First-principles data

Formula & Space group & System & Functional & Remark & Result \\
\hline
BaPbHgO2I2 & Cm & - & hybrid DFT (HSE06) & - & energy of formation -1.38 eV/atom \\
orthorhombic Cu2La2O5 & Pbam, #55 & - & hybrid DFT (HSE06) & - & density of states within about 0.4 eV of the Fermi level 0.175 states/eV per atom \\
rhombohedral CS14 & R-3m, #166 & external pressure of 1 GPa & TM & - & theoretical smallest direct gap 2.690 eV \\
tetragonal Sn3Sb & I-42d, #122 & - & rMS-RPBEl & - & energy of formation 0.01 eV/atom \\
tetragonal RhLi4O4 & I4/m, #87 & - & DFT (r2SCAN) & - & elastic constant C44 29.62 GPa; largest spin moment on one atom 1.593 μB; Poisson's ratio (Hill average) 0.318; longitudinal speed of sound in a polycrystal 5.567 km/s; transverse speed of sound in a polycrystal 2.874 km/s; elastic Debye temperature 439.5 K \\
monoclinic Co5Ti & Cm, #8 & +1.5% biaxial strain parallel to (010), zero out-of-plane strain & DFT (PBEsol) & - & net moment 0.89 μB/atom \\
FePdPt2Ni4 & P-4m2 & at 6 GPa & DFT (PBEsol) & - & change in volume -2.443 % \\
tetragonal CoCs5SO2 & P4/mmm, #123 & - & MS1 & doubtful & mean electron mass 0.80 m_e \\
Fe6GaIn & P4/mmm & - & PBEsol+DMFT & - & largest lasting moment of a d shell in the paramagnet 2.076 μB; largest instantaneous moment of a d shell 2.467 μB \\
tetragonal WO3 & P4/nmm, #129 & [001]–[100] shear strain: +0.75% & DFT (r2SCAN) & - & energy relative to the unstrained cell 0.185 meV/atom; shear stress 0.467 GPa \\
Ca4SbBr5 & C2/m & - & SevenNet-l3i5 (machine-learned potential) & - & bulk modulus 13 GPa \\
CeZnCd & P63/mmc & - & DFT (r2SCAN) & - & net moment 0.46 μB/atom \\
tetragonal Mo5Cr4Nb & P4/mmm, #123 & - & DFT (r2SCAN) & - & density 9.139 g/cm³; mean distance to the nearest neighbour 2.623 Å; lattice constant a 3.045 Å; lattice constant c 15.29 Å; mean distance from the Cr site to its 8 nearest neighbours 2.616 Å \\
tetragonal TlAuSc2 & P4/mmm, #123 & - & r²SCAN+SOC & - & density of states within about 0.2 eV of the Fermi level 0.711 states/eV per atom; mean Fermi velocity 3.799 10⁵ m/s \\
TaIrCuAl5 & P3m1 & - & PET-OMat-S (machine-learned potential) & without LO-TO splitting & top optical phonon 394 cm-1 \\
trigonal Nb3TeBr7 & P3m1, #156 & - & SevenNet-l3i5+D3(BJ) (machine-learned potential) & - & shear modulus (Hill average) 12.79 GPa; Young's modulus (Hill average) 32.80 GPa; elastic constant C11 76.61 GPa; elastic constant C12 22.29 GPa; elastic constant C13 6.56 GPa; elastic constant C33 30.40 GPa \\